1. Pd(100)|MgO|NiO|MgO at −0.68% strain: our DFT code (r²SCAN) electronic work function φ 3.29 eV, ordering energy 83.4 meV, film stress -21.7 N/m, work of separation 1.02 J/m2
2. Ag(100)|NiO|NiO|NiO at −0.7% strain: VASP (PBE+U) electronic work function φ 3.53 eV, ordering energy 62.2 meV, work of separation 0.452 J/m2
3. NiO/MgO/Ag(100) under 0.5% compressive strain: our DFT code (PBE) electronic work function φ 4.32 eV, ordering energy 123 meV, film stress 1.20 N/m, work of separation 0.395 J/m2
4. Ag(100)|MgO|NiO|ZnO at −1.3% strain: our DFT code (PBE) electronic work function φ 3.50 eV, ordering energy 197 meV, work of separation 0.379 J/m2